crystal & case & functional & remark & Arrhenius activation energy at 250 °C, relative to the adsorbed state [eV] & log10 A (s⁻¹), reaction from the adsorbed state, 250 °C & base-10 logarithm of the unimolecular rate constant from the adsorbed state in s⁻¹ at 250 °C & log10(k_−1/s⁻¹) for the reverse step at 250 °C & log10 of the reaction probability at 250 °C \\
\hline
a-SiO2 with an OH site density of 4.1 sites/nm² & reaction O-H* + RuCp2 → O-Ru(C5H5)* + CpH (RuCp2 = bis(cyclopentadienyl)ruthenium) at a full inhibitor layer of bis(dimethylamino)dimethylsilane (bound by SiMe2(NMe2)2 + H* → SiC4H12N* + C2H7N; 2.1 per nm²), lateral cell area 1.45 nm², under 10 Pa of gas & transition-state theory on r2SCAN+rVV10 & not checked against measurements; an unconfirmed saddle; one patch of a glass that a learned potential made; the slab has a lower form; with estimated vibrations & 2.38 & 11.6 & -11.4 & 6.6 & -21.9 \\